DFT results

With phonons alone in r2SCAN, at 300 K, we obtain for NbSiSb (P4/nmm, tetragonal) an electron λ_mfp (300 K, r2SCAN) of 24.9 nm.
With r2SCAN+rVV10, we obtain for Cs2NaScH6 (Fm-3m) a net magnetic moment μ of 0.00 μB per atom.
With r²SCAN, we obtain for RbK2ScV2O8 (P-3m1, trigonal) a net magnetic moment μ of 0.00 μB per atom.
Calculations on Sc2RhIr (Fm-3m, cubic) with r²SCAN yield a ΔEf of -1.11 eV/atom.
With r2SCAN with spin-orbit coupling, we obtain for Pb2WO5 (Cc, monoclinic) a valley splitting Δv of the valence band edge at the r²SCAN level of 2 meV.
Calculations on ScHfTi2N4 (P3m1, trigonal) with r²SCAN yield a V/N of 10.5 Å³ per atom.
With r²SCAN, we obtain for SrAl2O4 (strontium aluminate) (P21, monoclinic) a mh* along the heaviest direction of 14.97 m_0, a separation ΔE between the top valence band and the next lower band at the hole band edge of 0.13 eV, a smallest vertical gap to the next band up among states near the conduction band edge of 1.91 eV, a minimum splitting between the top two valence bands near the VBM of 0.00 eV, a magnitude of the exchange splitting of the conduction band edge of 0.00 eV and a depth of the highest opposite-spin valence state below the valence band maximum of 0.00 eV.
With DD-r2SCANH, we obtain for MgAl2Si2 (I-42d, tetragonal) a calculated VBM–CBM gap of 0.37 eV.
With r2SCAN+rVV10, from the Fermi surface, we obtain for ordered Ta0.5Nb0.5Se3 (P21/m, monoclinic) an average Drude plasma frequency of 1.21 eV.
Calculations on HfClF3 (P-1, triclinic) with rev-vdW-DF2 yield a V/N of 17.2 Å³ per atom.
With GGA-PBEsol, we obtain for Be4Al3B4 (I4/mmm, tetragonal) a V/N of 8.8 Å³ per atom.
With r2SCAN+rVV10, we obtain for In(OH)F2 (Pnma, orthorhombic) a V/N of 11.4 Å³ per atom.
With r2SCAN+D4, averaged at 300 K, we obtain for Hg2SO4 (mercurous sulfate) (P2/c, monoclinic) an average effective mass of holes of 0.57 m_0.
With r²SCAN, we obtain for Zn(CN)2 (zinc cyanide) (P-43m, cubic) an ε∞ of 2.21, a lowest optical phonon frequency ω_opt(Γ) of 64 cm^-1 and a frequency of the highest optical mode at the Γ point (LO–TO splitting included) of 2285 cm^-1.
Calculations on Li3MnO3F (Pmmm, orthorhombic) with r2SCAN+U yield a ΔEf of -2.38 eV/atom.
With r2SCAN, harmonic, we obtain for K2HI2O6Cl (Pca21, orthorhombic) a high-to-low edge ratio of the lowest-lying vibrational band gap at the r2SCAN level (1 if no gap opens) of 1.05, a maximum phonon frequency (r2SCAN) of 3067 cm^-1, a r2SCAN frequency of the lowest optical mode at Γ (negative values denote imaginary frequencies) of 36 cm^-1, a r2SCAN I-projected mean phonon frequency ⟨ω⟩ of 187 cm^-1, a one-dimensional root-mean-square displacement of iodine at 298 K from r2SCAN of 0.111 angstrom and a one-dimensional root-mean-square displacement of iodine at 0 K from r2SCAN of 0.0394 angstrom.
Calculations on Sr2MgO2Cl2 (I4/mmm, tetragonal) (carriers: both) with a thermal average over PBEsol's bands (fitted to HSE06's) yield a HSE06 conductivity effective mass of electrons of 0.515 m_0 and a HSE06 hole conductivity mass m*_cond of 1.697 m_0.
Calculations on LuRu2Ge2 (I4/mmm) with isotropic Eliashberg theory in PBEsol yield a Tc (isotropic Migdal–Eliashberg) of 0.0 K.
Calculations on Mo4O11Br2 (C2, monoclinic) with a learned potential, harmonic, on a structure that the potential relaxed and DFT didn't yield a minimum optical mode frequency at Γ from a machine-learning force field (MLFF, imaginary modes negative) of 39 cm^-1, a highest Γ-point phonon frequency without LO-TO splitting (machine-learning potential) of 963 cm^-1, a lowest phonon frequency at cell-doubling wavevectors from a machine-learning potential (negative if imaginary) of -51 cm^-1, a largest imaginary phonon frequency from a machine-learning potential (given as negative, 0 if none) of -51 cm^-1 and a maximum phonon frequency (machine-learning potential) of 1051 cm^-1.
Calculations on TlPbBi (P-6m2, hexagonal) with r²SCAN yield a ΔEf of 0.08 eV/atom.
With r2SCAN+rVV10, we obtain for YbIn2Te4 (Cccm) a V/N of 33.2 Å³ per atom.
With r2SCAN+rVV10, harmonic, we obtain for TlBiTe2 (thallium bismuth telluride) (R-3m, rhombohedral) (element: Tl) a one-dimensional root-mean-square displacement of thallium at 298 K from r2SCAN of 0.152 angstrom.
With r2SCAN+rVV10, we obtain for Sr3Cd6Sb4P2 (C2/m) a crystal density of 5.88 g/cm^3 and a cohesion energy of 2.79 eV/atom.
With r2SCAN+rVV10, we obtain for LiAgCrO4 (R-3, rhombohedral) (no spin) a crystal density of 3.89 g/cm^3 and a cohesion energy of 4.48 eV/atom.